compound & symmetry & system & method & remark & result \\
\hline
S1 Se5 Sn3 & P3m1, trigonal & lattice parameters set to Pt$_3$SSe$_5$ values & r²SCAN+D3(BJ) & - & DOS within ~0.2 eV of E$_F$ 0.051 states/eV per atom \\
K$_3$TlF$_4$ (potassium thallium fluoride) & Pm$\bar{3}$m, cubic & - & DFT (PBEsol) & - & transverse acoustic velocity v$_T$ in polycrystalline form 1.972 km/s; θ$_D$ from the mean sound velocity 243.7 K \\
BaCd3O4 & Cmmm & - & MACE-MPA-0 (machine-learned potential) & - & B$_0$ 56 GPa \\
Rb2Cs2Zn4AsP3 & Cm & - & HSE06 hybrid DFT & - & ρ 4.240 g/cm^3; ⟨d$_{NN}$⟩ 2.824 angstrom; a-axis lattice constant 23.76 angstrom; cell parameter along the b axis 4.159 angstrom; c-axis length 7.206 angstrom; lattice angle β of the conventional cell 107.7 degrees \\
AgGa$_4$AlSe$_8$ (silver gallium aluminum selenide) & P$\bar{4}$2m, tetragonal & - & r2SCAN meta-GGA & without LO-TO splitting & highest Γ-point phonon frequency 362 cm⁻¹ \\
FeIrNi intermetallic & I4mm, tetragonal & - & SevenNet-l3i5 (machine-learned potential) & doubtful: it relaxed to a cell whose proportions differ from the given one's by over 8% & C$_{44}$ 109.8 GPa; Poisson's ratio ν$_H$ in the Hill approximation 0.314; v$_L$ (polycrystal) 4.738 km/s; transverse acoustic velocity v$_T$ in polycrystalline form 2.467 km/s; θ$_D$ from the mean sound velocity 358.1 K \\
Ga5PAsSb3 & R3m & - & r2SCAN meta-GGA & without LO-TO splitting & highest Γ-point phonon frequency 349 cm⁻¹ \\
Al4 As1 P2 Sb1 & I$\bar{4}$2m, tetragonal & - & DFT (PBEsol) & - & computed smallest valence-to-conduction band gap at the same k-point 0.967 eV \\